Computed values

Q: What does r²SCAN give for monoclinic Cu2HfSTe2 (C2/m, No. 12)?
A: The electron effective mass m* is 0.91 mₑ.

Task: estimate the r²SCAN result for hexagonal CeH2LaSe2 (P-6m2, No. 187).
Answer: electron effective mass m* 1.40 mₑ

Task: estimate the r²SCAN result for trigonal Ba3NpO9Zr2 (P-3m1, No. 164).
Answer: electron effective mass m* 40.00 mₑ

Task: estimate the r2SCAN+rVV10 result for tetragonal Al2SrTe4 (I4/m, No. 87).
Answer: electron effective mass m* 0.41 mₑ